{"formula": "Br atom adsorbed on H-terminated Ru(0001) (one H per fcc hollow)", "case": "0.99/nm² coverage", "xc": "rev-vdW-DF2", "remark": "not checked against measurements; a bond of the surface opens", "adsorption energy (negative if bound) [eV]": -2.34, "adsorption energy (against half a free Br2 molecule) [eV]": -1.10}
{"formula": "α-cristobalite SiO2(101) slab bearing 4.9 single silanols (≡Si-OH) per square nanometer of surface", "case": "band of the antisymmetric deformation of CH3 bonded to O (4 modes per cell) at the reacting site after the step O-H* + SiPh(OMe)3 → O-SiPh(OMe)2* + MeOH, slab model with a cell area of 1.6 nm²", "xc": "PBEsol", "remark": "such values missed their lab check in r2SCAN+rVV10; the product may have lower forms", "harmonic wavenumber (intensity-weighted mean) [cm-1]": 1428}
{"formula": "ZrO2:Zn (Pca2₁, 6.25% cation-site substitution, 3.12% of O sites vacant for charge balance)", "case": "zero pressure, one Zr30Zn2O62 SQS", "xc": "r²SCAN+rVV10", "density [g/cm³]": 5.916, "effective polar phonon frequency [cm-1]": 287}
{"formula": "CH4 adsorbate on the Co/Si-terminated CoSi(100) facet", "xc": "r²SCAN+rVV10//rev-vdW-DF2", "remark": "the same calculation in rev-vdW-DF2 missed its lab check on binding energies; the slab's lower magnetic state isn't used", "harmonic free energy of adsorption at 10 Pa (200 °C) [eV]": 0.60, "harmonic free energy of adsorption at 10 Pa (300 °C) [eV]": 0.78, "harmonic free energy of adsorption at 10 Pa (400 °C) [eV]": 0.95}